Crystal, Theory, Remark, Shortest bond between an Mo atom of the adsorbate and an Mo atom of the surface [angstrom], Shortest adsorbate-to-substrate F–Mo bond distance [angstrom], Shortest adsorbate-to-substrate H–Mo bond distance [angstrom], Longest intra-adsorbate Mo-F bond length [angstrom], Intramolecular Mo–H bond length of the adsorbed species [angstrom]
MoHF4 adsorbed on Mo(110), rev-vdW-DF2, "some starts fell apart, so it may be short-lived", 2.49, 2.11, 1.84, 2.09, 1.88